Computed values

Within r2SCAN, MgZr2Rh4Zn (R-3m) is found to have an electron occupation of the 4d subshell per zirconium atom of 3.0, a Zr 4d-band center vs. EF (occupied states) of -3.20 eV, an electron occupation of the 4d subshell per rhodium atom of 8.5, a Rh 4d-band center vs. EF (occupied states) of -2.99 eV, an electron occupation of the 3d subshell per zinc atom of 10 and a Zn 3d-band center vs. EF (occupied states) of -7.27 eV.
Within r2SCAN, Co₉Ge₄B₂ (I4̄2m) is found to have an electron occupation of the 3d subshell per cobalt atom of 7.9, a Co 3d-band center vs. EF (occupied states) of -2.08 eV, an electron occupation of the 4s subshell per germanium atom of 1.4, a Ge 4s-band center vs. EF (occupied states) of -9.65 eV, an electron occupation of the 4p subshell per germanium atom of 3.0 and a Ge 4p-band center vs. EF (occupied states) of -4.34 eV.
Rb₄Y₃NpS₈ (R3̄m) was studied in r²SCAN+rVV10, where its electron occupation of the 3p subshell per sulfur atom equals 4.9 and its centroid of the occupied S 3p PDOS (E_VBM = 0) equals -3.06 eV.
Within r2SCAN, YMg₂Au (F4̄3m) is found to have an electron occupation of the 4d subshell per yttrium atom of 2.9, an Y 4d-band center vs. EF (occupied states) of -1.67 eV, an electron occupation of the 5d subshell per gold atom of 9.6 and an Au 5d-band center vs. EF (occupied states) of -4.68 eV.